Calculated properties

Calculations on Mg2SeIBr (C2/m) with r²SCAN+D3(BJ) yield a density of 4.237 g/cm^3, an average nearest-neighbour interatomic distance of 2.722 Å, a lattice constant a of 20.52 Å, a lattice constant b of 3.932 Å, a length of lattice vector c of 6.764 Å and a β (conventional cell) of 106.2 °.
With hybrid DFT (HSE06), we obtain for a (010)-oriented surface of ZnCu2SiS3Se (Cm) (thickness t = 7.4 Å) a surface energy γ of 0.5 J/m2.